Simulation summary

A C atom (in C5H2F6O2; bonded to O and 2 C, and to C of the surface) of reacted hexafluoroacetylacetone (enol) (turned into C6H5F6O2 (with CH3 from the slab, on Si)) on α-cristobalite SiO2(101) with 2.4 OSiMe3 and 2.4 OH per nm² (coverage 0.61 per nm²) was studied in HSE06 ΔSCF on r²SCAN+rVV10 geometries (remark: its lab check passed, but had no case like this; one of several forms of this termination; other products may be lower), where its C 1s binding energy (referenced to the vacuum level of the adsorbate-free surface, calibrated to one measured line) equals 292.53 eV.